Calculations on W2PtAg (Amm2) with DFT (LDA) yield a DOS within ~0.2 eV of E$_F$ of 0.840 states/eV per atom.

Calculations on tetragonal IrNi (P4/mmm, #123) (at the lattice parameters of IrRh) with r²SCAN+SOC yield a DOS within ~0.2 eV of E$_F$ of 1.365 states/eV per atom, a maximum spin magnetic moment on a single atom of 0.877 Bohr magnetons and a largest orbital moment magnitude on any atom of 0.117 Bohr magnetons.

In experiments on unstrained CaO (Fm-3m), the band gap is 6.9 eV (direct, optical). With B3LYP, we obtain for burnt lime (+1.8% shear, axes [110] and [001]) a calculated energy band gap of 5.62 eV.

Calculations on tetragonal AlMnSi (P4$_2$/mmc, #131) with HSE12s (remark: doubtful; without LO-TO splitting) yield a top zone-centre optical mode of 395 1/cm.

With DFT-PBEsol, we obtain for monoclinic Co$_2$Fe (C2/c, #15) (+1.2% uniaxial deformation along [010]) (remark: without LO-TO splitting) a top zone-centre optical mode of 309 1/cm.

With DFT (LDA), we obtain for gold ((111) biaxial strain, ε = -3%) a (ρλ)_ab of 8.020 10⁻¹⁶ Ω m², a ρ$_0$ × λ (∥ c) of 8.419 10⁻¹⁶ Ω m² and an average of the two in-plane principal stresses (tension taken as positive) of -9.015 GPa.

Calculations on rhombohedral ordered CdS$_{0.2}$Se$_{0.2}$Te$_{0.6}$ (R3m, #160) with DFT-HSE06 yield a calculated minimum vertical band gap of 1.013 eV.

With DFT-r2SCAN, we obtain for trigonal Co$_2$Ge$_2$Sn (P$\bar{3}$m1, #164) a wavenumber of the lowest-lying optical phonon at the Brillouin zone centre (negative if imaginary) of 42.57 1/cm.

With DFT-PBEsol, we obtain for chalcopyrite Ga$_{0.5}$Al$_{0.5}$N ((100) biaxial strain, ε = +1.6%) a volume of 11.1 Å3/atom.

Calculations on Cd5S2SeTe2 (I-4m2) with Stillinger-Weber (force field) yield a G$_{Hill}$ of 26.93 GPa, a modulus of elasticity (Hill average) of 68.44 GPa, a stiffness matrix element C11 of 82.26 GPa, a stiffness matrix element C12 of 27.18 GPa, a stiffness matrix element C13 of 36.83 GPa and a stiffness matrix element C33 of 82.34 GPa.

Calculations on cubic O$_6$Ra$_2$TaTl (Fm$\bar{3}$m, #225) with DFT-r2SCAN yield a wavenumber of the lowest-lying optical phonon at the Brillouin zone centre (negative if imaginary) of 86.49 1/cm, an average ε$_∞$ of 5.014, a directionally averaged long-wavelength refractive index of 2.239 and a signed birefringence (n$_ε$ − n$_ω$) of 0.000.

With DFT-HSE06, we obtain for orthorhombic Ga$_5$Zr$_3$ (Pmmm, #47) (at the lattice parameters of Ti$_3$Ga$_5$) a wavenumber of the lowest-lying optical phonon at the Brillouin zone centre (negative if imaginary) of 117.4 1/cm.

With MACE-MPA-0 (machine-learned potential), we obtain for tetragonal ordered GeS$_{0.2}$Se$_{0.8}$ (I4/mmm, #139) a wavenumber of the lowest-lying optical phonon at the Brillouin zone centre (negative if imaginary) of -104.8 1/cm.

With DFT-PBEsol, we obtain for RbTaO3 (Pm-3m) a calculated energy band gap of 2.05 eV.

When Mg2SiO4 (forsterite, Pnma) at ambient pressure is measured, the band gap is 8.8 eV (298 K, approximate value). With DFT-r2SCAN, we obtain for Mg2SiO4 (I-42d) (at 6 GPa) a calculated energy band gap of 5.96 eV.

Calculations on KAu2PSe4 (I222) with BEEF-vdW yield a polycrystalline transverse sound velocity of 0.939 km/s and a Debye temperature from elastic wave velocities of 100.9 K.